Computed values

r2SCAN+rVV10 run on α-cristobalite SiO2(101) with mixed OSiMe3/OH termination (2.4 and 2.4 nm⁻², respectively), etch step (*O)Si(CH3)3 + FNO(g) → (*O)SiF(CH3)2 + CH3(NO)(g) (FNO replacing CH3), periodic surface cell, 1.63 nm² in area finished: Bader charge of the reacting Si atom at the transition state = 3.05 e, Bader charge of the reacting C atom at the transition state = -0.45 e, Bader charge of the reacting F atom at the transition state = -0.78 e, Bader charge of the reacting N atom at the transition state = 0.73 e